DFT results

Crystal  Case  Functional  Remark  Result
dissociation of adsorbed HCHO into HCO* and H* on Al-terminated NiAl(100)  -  rev-vdW-DF2  not checked against measurements  reaction energy E_rxn, non-interacting separate adsorbates -0.29 eV
Ge(100) (2×1) surface with two H per dimer, one on each dimer atom  reaction Ge-H* + AlCl3 → Ge-AlCl2* + HCl (ligand exchange on a hydrogen-ended surface), periodic surface cell, 1.28 nm²  rev-vdW-DF2//r2SCAN+rVV10  not checked against measurements; other bonds change too  reaction energy with both reactants and products at infinite separation 0.65 eV; reaction energy ΔE, separated reactants → adsorbed products (before desorption) 0.11 eV; energy cost of desorbing the gaseous product from the surface 0.54 eV
hydrogenated amorphous silicon carbonitride (SiCN:H) with 21% H (modelled as Si46N32C26H28)  reaction Si-C + H2 → Si-H + H-C of one molecule with one Si-C bond, at one 2.03 Å bond picked for a low transition state, with the attacked Si bonded to 2 N and 2 C, and the leaving C to 4 Si at angles of 112°, 121° and 131° to the bond  r2SCAN+rVV10  this method missed its lab check on reaction energies; the glass is a bond-switching model; this glass's gap and easiest reactions may be those of defects  energy of reaction from the separated gas molecule and glass, negative when energetically favored -0.40 eV
N₂H₄* → 2 NH₂* step on Mo(110) bearing an adlayer of 2.9 (CH₃)₃CN/nm²  cell cross-section 1.75 nm^2  rev-vdW-DF2  not checked against measurements  reaction energy E_rxn, non-interacting separate adsorbates -2.85 eV
splitting of surface-bound SiCl₃OC(CH₃)(CHC(CH₃)(O)) into acac* and SiCl₃* on the Co/Si-terminated (110) facet of CoSi₂  acac: acetylacetonate  r2SCAN+rVV10//rev-vdW-DF2  not checked against measurements; a lower, chelated state may have been missed  reaction energy E_rxn, non-interacting separate adsorbates -0.52 eV
the reaction SiHCH3* → SiCH3* + H* on Si-terminated HfSi(210) (axes b < c < a)  -  rev-vdW-DF2  not checked against measurements  reaction energy E_rxn, non-interacting separate adsorbates 0.52 eV
H loss from adsorbed AlH(CH₃)₂ to give Al(CH₃)₂* and H* on the Al/Co termination of CoAl(110) after preadsorption of 6.6 CH₃/nm²  cell cross-section 0.91 nm^2  rev-vdW-DF2  this method puts whole depositions too far uphill; the layer rearranges into a higher form than its reference, and a lower one may exist; an adsorbed state may be short-lived  reaction energy E_rxn, non-interacting separate adsorbates 0.02 eV
bare wurtzite ZnO(10-10)  reaction SiH2Cl2 → SiH2Cl* + Cl* (dissociative adsorption), slab area 1.34 nm² per cell  HSE06-D3(BJ)//r2SCAN+rVV10  not checked against measurements  ΔE from isolated reactants to the product in its lowest-energy configuration found -2.81 eV